Within r2SCAN, Fe4Al3Si (R-3m) (no spin) is found to have a volume of 11.1 Å³ per atom.
As2Te2Se (R-3m) was studied in r2SCAN+rVV10, where its formation energy equals -0.05 eV per atom.
Within r2SCAN+rVV10, the Nowotny–Juza LiMgAs (211) surface is found to have a surface energy of 1.04 J/m².
La2ReO5 (I4/m) was studied in HSE06, where its formation energy equals -2.89 eV per atom.
Within r2SCAN, the orthorhombic ThCo₂Al₅ (121) surface (No. 71) (no spin) is found to have a work function of 4.22 eV.
Within r2SCAN+rVV10, orthorhombic Cs₂CaSe₂ (No. 72) is found to have a shear modulus of 5 GPa and a Young's modulus of 14 GPa.
Within r2SCAN, ZrMoN (P4/nmm) is found to have a bulk modulus of 261 GPa.
La3RuSn (Pm) was studied in r2SCAN, where its density equals 6.90 g/cm³, its energy above competing phases equals 26 meV/atom, its cohesive energy equals 4.88 eV/atom and its states at Fermi level equals 0.66 per eV per atom.
triclinic ordered Ag₂Te₀.₅S₂.₅ (No. 2) was studied in DD-RSH-CAM with spin-orbit coupling, where its computed band gap equals 1.37 eV.
Within r2SCAN, the (111) surface of ScFe2SiC (Cmcm) is found to have a surface energy of 2.16 J/m².
The (10-1) surface of La2IrGe (P21/m) was studied in r2SCAN, where its surface energy equals 0.66 J/m².
Within r2SCAN+rVV10, tetragonal Ba₃Hf₂Se₇ (No. 139) is found to have a formation energy of -1.97 eV per atom.
Zr2PdSb3 (P-4m2) was studied in r2SCAN, where its formation energy equals -0.67 eV per atom.
A carbon interstitial (Cᵢ) in orthorhombic Ca₂Ga₃ (No. 43) was studied in r2SCAN (remark: sensitive to the k-mesh), where its binding energy of one added C atom equals -1.78 eV.
Within r2SCAN+rVV10, K2SnTe5 (I4/mcm) is found to have a volume of 34.4 Å³ per atom.
tetragonal MnTaO₄ (No. 109) was studied in r2SCAN, where its net magnetic moment equals 0.67 μB per atom.
tetragonal ZnBeSi₂N₄ (No. 82) (face: (1 1 0), atoms: as cut) was studied in a search for surface states (r2SCAN), where its computed gap at the face equals 1.12 eV.
Within vdW-DF-cx, rhombohedral Sb₂SiSe₄ (No. 160) is found to have a density of 5.70 g/cm³ and an energy above competing phases of 117 meV/atom.
Within HSEsol, triclinic Mg₈Cd₁₅BeSe₁₆S₈ (No. 1) is found to have a volume of 25.4 Å³ per atom.
Within r2SCAN, the tetragonal MgPt₅P (001) surface (No. 123) is found to have an adsorption energy of O by r2SCAN of 0.126 eV, an adsorption energy of OOH by r2SCAN of 3.10 eV and an adsorption energy of O less that of OOH by r2SCAN of -2.98 eV.
A sodium interstitial (Naᵢ) in rhombohedral ordered Ga₀.₅Al₀.₅Sb₀.₅As₀.₅ (No. 160) was studied in the study of a defect (r2SCAN, against HSE06's band edges), where its defect's formation energy in mid-gap, under the growth that favours it equals 0.46 eV and its interstitial's formation energy in mid-gap, from its element equals -0.31 eV.
Within r2SCAN, BaCa3Zr4O12 (P4/mmm) is found to have a net magnetic moment of 0.00 μB per atom.
the orthorhombic MgPt₄Cu (131) surface (No. 65) was studied in r2SCAN, where its adsorption energy of whole CH4 in r2SCAN equals -0.11 eV.
BaCaGe (Pnma) was studied in r2SCAN+rVV10, where its volume equals 32.8 Å³ per atom.